Calculations on a silicon dangling bond with three silicon neighbors after fluorine addition, close to the interface of HfSiO₄ with Si(001) (0.7 Å beneath the top (001) surface of Si in contact with HfSiO₄, interface 1) with HSE06 hybrid DFT (remark: one site in one model; the site was built around H, so may be tight; a lower structure may be missing; not checked against measurements) yield a binding energy (positive if bound) relative to interstitial F 8.0 Å into the Si (Fermi level at the VBM of Si) of 2.19 eV, a binding energy (positive if bound) relative to interstitial F 8.0 Å into the Si (Fermi level at mid-gap of Si) of 2.87 eV and a binding energy (positive if bound) relative to interstitial F 8.0 Å into the Si (Fermi level at the CBM of Si) of 2.65 eV.